Computed values

Al on In's site near the interface of amorphous Al2O3 on bixbyite In2O3(001), 1.1 Å into the bixbyite In2O3 from interface 1 | DFT-HSE06 (remark: one site in one model; this method missed its lab check) | thermodynamic charge transition level ε(+2/+1) above the valence-band maximum of bixbyite In2O3 0.77 eV | thermodynamic charge transition level ε(+1/0) above the valence-band maximum of bixbyite In2O3 0.79 eV